DFT results

DFT-PBEsol gives FeCoNi3 [R3m] an electronic DOS in a window of about ±0.4 eV centered on the Fermi energy of 1.164 states/eV per atom, a spin polarisation in the vicinity of the Fermi level of -53.22 % and a largest atomic spin magnetic moment of 2.415 μB.
DFT-PBEsol gives NbRu2Al [P4/mmm, tetragonal] an E_f of -0.6 eV per atom.
hybrid DFT (HSE06) gives CaZnP [C2/m, monoclinic] an E_f of -0.8 eV per atom.
MACE-MPA-0 (machine-learned potential) predicts that Cr2Mn3In [P4/mmm] has a K_0 of 108 GPa.
hybrid DFT (HSE06) gives SrCaAgMg [Pm, monoclinic] (superlattice with 1/1 periodicity) an electronic DOS in a window of about ±0.4 eV centered on the Fermi energy of 0.636 states/eV per atom.
DFT-PBEsol gives ZrTiMn2Co2Ga2 [P-4m2, tetragonal] (superlattice with 1/1 periodicity) a ρ of 8.150 g cm⁻³, an average nearest-neighbour interatomic distance of 2.538 Å, an a of 4.174 Å, a cell length c of 5.920 Å, an avg. distance from Ti to its 8 NNs of 2.520 Å and an avg. distance from Zr to its 8 NNs of 2.598 Å.
rVV10 predicts that a 2D form of BSe (boron monoselenide) (double layer, 180° relative rotation, Se facing a hollow of the other layer) (remark: doubtful: the cell may not be fully relaxed) has a computed direct band gap of 2.874 eV.
MACE-MPA-0 (machine-learned potential) predicts that RuInSn [P4/mbm, tetragonal] (superlattice with 1/1 periodicity) has an E_f of -0.1 eV per atom.
hybrid DFT (HSE06) predicts that TiNiPt2AlGa [Pmm2, orthorhombic] (superlattice with 2/2 periodicity) has a computed energy gap of 0.0 eV.
GW (G0W0@HSE06) predicts that GeSeS [P-4m2, tetragonal] (superlattice with 2/2 periodicity) has a computed energy gap of 1.7 eV.
rev-vdW-DF2 predicts that a 2D form of ordered GeSe0.5Te0.5 (remark: doubtful) has a VBM depth below vacuum of 4.3 eV.
SevenNet-0 (machine-learned potential) gives ordered Sc0.5In0.5N [P-4m2, tetragonal] (superlattice with 1/1 periodicity) a modulus of rigidity (Hill average) of 46.99 GPa, an E_Hill of 125.7 GPa, a Voigt-Reuss-Hill Poisson ratio ν_VRH of 0.338, a longitudinal wave velocity of the polycrystalline aggregate of 6.139 km s⁻¹, a transverse elastic wave velocity in the polycrystal of 3.037 km s⁻¹ and a θ_D^el of 408.8 K.
DFT (r2SCAN) gives Sc2NiRuGa2 [Pmma, orthorhombic] (superlattice with 2/2 periodicity) a ρ of 6.848 g cm⁻³, an average nearest-neighbour interatomic distance of 2.638 Å, an a of 5.160 Å, a lattice constant b of 5.183 Å, a cell length c of 14.11 Å and an avg. distance from Ru to its 12 NNs of 2.792 Å.
DFT (r2SCAN) gives CsZnAs [P63/mmc, hexagonal] a hole effective mass (harmonic mean over directions) of 0.135 m₀, a modulus of rigidity (Hill average) of 23.26 GPa, an E_Hill of 56.80 GPa, a C11 of 87.76 GPa, a C12 of 24.94 GPa and a C13 of 8.77 GPa.
DFT (r2SCAN) gives Hf2Ta2WRu [P4/mmm] (1 + 1 superlattice) a computed energy gap of 0.0 eV.
MACE-MPA-0 (machine-learned potential) gives Y3PTe2 [P-3m1] a volume of 27 A^3/atom.
PET-OMat-S (machine-learned potential) predicts that SrCaMgGa7 [P-4m2, tetragonal] (superlattice with 2/2 periodicity) has a K_0 of 46 GPa.
mBJ gives B2AsP [P-4m2] (1 + 1 superlattice) a hole effective mass (harmonic mean over directions) of 0.291 m₀ and a median energy of optical transitions of 6.486 eV.
SCAN gives CaMg2S3 [P-3m1, trigonal] a volume of 19 A^3/atom.
SG4 gives a 2D form of HfBiTe (parallel bilayer, Te-on-Hf stacking) (remark: doubtful) a vacuum work function of 4.5 eV.
SevenNet-l3i5 (machine-learned potential) gives Sc2NiPd [P4/mmm, tetragonal] (superlattice with 1/1 periodicity) a volume of 17 A^3/atom.
PET-OMat-S (machine-learned potential) gives FeCo4Pt [Amm2, orthorhombic] a modulus of rigidity (Hill average) of 78.44 GPa, an E_Hill of 201.2 GPa, a Voigt-Reuss-Hill Poisson ratio ν_VRH of 0.283, a longitudinal wave velocity of the polycrystalline aggregate of 4.783 km s⁻¹, a transverse elastic wave velocity in the polycrystal of 2.633 km s⁻¹ and a θ_D^el of 382.6 K.
rMS-RPBEl gives LuScCu2Si2 [P-3m1, trigonal] (superlattice with 1/1 periodicity) an electronic DOS in a window of about ±0.4 eV centered on the Fermi energy of 0.414 states/eV per atom.
DFT (LDA) predicts that ordered Pd3Se0.5S0.5 [Amm2, orthorhombic] (superlattice with 1/1 periodicity) has a computed energy gap of 0.0 eV.